DFT results

NiPd$_2$Al$_3$ in P4/mmm by r2SCAN => reflectance (450 nm) 36 %, reflectance (550 nm) 27 %, reflectance (633 nm) 57 %, reflectance (650 nm) 63 %
ScZrAu$_2$ in P4/mmm by r2SCAN => reflectance (450 nm) 30 %, reflectance (550 nm) 44 %, reflectance (633 nm) 55 %, reflectance (650 nm) 57 %
ScCoAl$_4$ in Cmcm by r2SCAN => reflectance (450 nm) 57 %, reflectance (550 nm) 57 %, reflectance (633 nm) 56 %, reflectance (650 nm) 56 %
La$_5$Cu$_4$As$_4$O$_4$Cl$_2$ in I4/mmm by r2SCAN => reflectance (450 nm) 34 %, reflectance (550 nm) 44 %, reflectance (633 nm) 40 %, reflectance (650 nm) 39 %
YbPtIn$_4$ in Cmcm by r2SCAN => reflectance (450 nm) 64 %, reflectance (550 nm) 65 %, reflectance (633 nm) 63 %, reflectance (650 nm) 63 %
La$_4$PtAl in P2$_1$/m by r2SCAN => reflectance (450 nm) 57 %, reflectance (550 nm) 65 %, reflectance (633 nm) 65 %, reflectance (650 nm) 65 %
ordered Ba$_2$SeI$_{0.5}$Br$_{0.5}$ in P2/m by r2SCAN+rVV10 => reflectance (450 nm) 5 %, reflectance (550 nm) 2 %, reflectance (633 nm) 8 %, reflectance (650 nm) 14 %
Mg$_2$AgZn in P4/mmm by r2SCAN => reflectance (450 nm) 83 %, reflectance (550 nm) 85 %, reflectance (633 nm) 85 %, reflectance (650 nm) 85 %
NbV$_2$Rh$_3$ in P4/mmm by r2SCAN => reflectance (450 nm) 65 %, reflectance (550 nm) 64 %, reflectance (633 nm) 64 %, reflectance (650 nm) 64 %
YbNiB$_4$ in Pbam by r2SCAN => reflectance (450 nm) 39 %, reflectance (550 nm) 40 %, reflectance (633 nm) 47 %, reflectance (650 nm) 48 %
Ca$_3$Cu$_4$Si$_4$ in Immm by r2SCAN => reflectance (450 nm) 44 %, reflectance (550 nm) 47 %, reflectance (633 nm) 51 %, reflectance (650 nm) 51 %
LaAu$_5$Ga$_2$ in Immm by r2SCAN => reflectance (450 nm) 51 %, reflectance (550 nm) 62 %, reflectance (633 nm) 68 %, reflectance (650 nm) 69 %